{"compound": "dissociation of adsorbed HCl into adsorbed Cl and H on Rh(111) with 6.0 preadsorbed N atoms per nm²", "system": "1.01 nm² cell", "method": "harmonic transition-state theory on RPBE//rev-vdW-DF2", "remark": "the layer has a lower arrangement that the search missed; the layer rearranges into a lower form than its reference; any barrier to entering the layer is left out", "log10(s_r) at 300 °C, with s_r the reactive sticking coefficient without blocking by the layer": -2.5}
{"compound": "loss of one Cl atom from adsorbed MoOCl4 to the Mo(110) surface, leaving MoOCl3* and Cl*, at an oxygen precoverage of 10.7 atoms per nm²", "system": "1.12 nm² cell", "method": "harmonic transition-state theory on RPBE//rev-vdW-DF2", "remark": "the layer has a lower arrangement that the search missed; the barrier may be far too high, as the path may not begin at the reactant's lowest pose; the layer rearranges into a higher form than its reference, and a lower one may exist; a lower path, on which other bonds change too, may exist; may be too fast, as any rise to the separated fragments isn't counted", "log10(s_r) at 300 °C, with s_r the reactive sticking coefficient without blocking by the layer": -5.9}
{"compound": "reaction Cu(dmap)2* → Cu(CH3N(CH3)CH2C(CH3)O)(dmap)* + H* on Al-terminated θ-CuAl2(001) precovered with 15.9 Al per nm²", "system": "1.83 nm² cell, dmap: 1-dimethylamino-2-propoxide", "method": "harmonic transition-state theory on rev-vdW-DF2", "remark": "this method missed its lab check on clean surfaces' barriers; may be too fast, as any rise to the separated fragments isn't counted", "log10 of the reactive sticking coefficient at 300 °C": 0.0}
{"compound": "reaction Ru(EtCp)(dmpd)* → Ru(CH3C(CH)CHC(CH2)CH3)(EtCp)* + H* on Ru(0001) precovered with 3.8 NH per nm²", "system": "1.59 nm² cell, dmpd: 2,4-dimethylpentadienyl", "method": "harmonic transition-state theory on r2SCAN+rVV10//rev-vdW-DF2", "remark": "the same calculation in rev-vdW-DF2 missed its lab check on clean surfaces' barriers; any barrier to entering the layer is left out; may be too fast, as any rise to the separated fragments isn't counted", "log10(s_r) at 300 °C, with s_r the reactive sticking coefficient without blocking by the layer": 0.0}
{"compound": "reaction Ir(MeCp)(cod)* → Ir(cyclo[CCH2CH2CHCHCH2CH2CH])(MeCp)* + H* on Ir(111) precovered with 1.2 (MeCp) per nm²", "system": "1.61 nm² cell, cod: 1,5-cyclooctadiene", "method": "harmonic transition-state theory on RPBE//rev-vdW-DF2", "remark": "the barrier may be too high, as the path starts above the reactants' lowest state; any barrier to entering the layer is left out; may be too fast, as any rise to the separated fragments isn't counted", "log10(s_r) at 300 °C, with s_r the reactive sticking coefficient without blocking by the layer": -30.4}
{"compound": "the reaction ScCl3* → ScCl2* + Cl* on Al/Sc-terminated Al3Sc(111) precovered with 10.3 Sc per nm²", "system": "1.16 nm² cell", "method": "harmonic transition-state theory on rev-vdW-DF2", "remark": "this method missed its lab check on clean surfaces' barriers; may be too fast, as any rise to the separated fragments isn't counted", "log10 of the reactive sticking coefficient at 300 °C": 0.0}
{"compound": "reaction Si3H8* → SiH3SiH2* + SiH3* on Si-terminated tetragonal MoSi2(112) precovered with 16.9 Si per nm²", "system": "1.24 nm² cell", "method": "harmonic transition-state theory on r2SCAN+rVV10//rev-vdW-DF2", "remark": "the same calculation in rev-vdW-DF2 missed its lab check on clean surfaces' barriers; the layer has a lower arrangement that the search missed; the surface itself rearranges; counts from the reactant's rearranged layer", "log10 of the reactive sticking coefficient at 300 °C": -5.2}
{"compound": "reaction AlH2(EtCp)* → AlH2* + (EtCp)* on Al/Ir-terminated IrAl(110)", "method": "harmonic transition-state theory on RPBE//rev-vdW-DF2", "remark": "the path may rise further; only an estimate, as no saddle converged", "log10 of the reactive sticking coefficient at 300 °C": 0.0}
{"compound": "the reaction Rh(acac)3* → Rh(acac)2* + acac* on Si-terminated MnP-type RhSi(011) (axes b < a < c) precovered with 2.5 N(CH3)2 per nm²", "system": "1.58 nm² cell, acac: acetylacetonate", "method": "harmonic transition-state theory on r2SCAN+rVV10//rev-vdW-DF2", "remark": "the same calculation in rev-vdW-DF2 missed its lab check on clean surfaces' barriers; a lower path may have been missed; any barrier to entering the layer is left out; may be too fast, as any rise to the separated fragments isn't counted", "log10(s_r) at 300 °C, with s_r the reactive sticking coefficient without blocking by the layer": -5.2}
{"compound": "reaction RuO4* → RuO3* + O* on Al-terminated RuAl(100) precovered with 6.5 CH3 per nm²", "system": "1.07 nm² cell", "method": "harmonic transition-state theory on optB88-vdW//rev-vdW-DF2", "remark": "the same calculation in rev-vdW-DF2 missed its lab check on clean surfaces' barriers; the barrier may be too high, as the path starts above the reactants' lowest state; the saddle has no imaginary mode on a rigid slab; the layer rearranges into a higher form than its reference, and a lower one may exist; may be too fast, as any rise to the separated fragments isn't counted", "log10(s_r) at 300 °C, with s_r the reactive sticking coefficient without blocking by the layer": 0.0}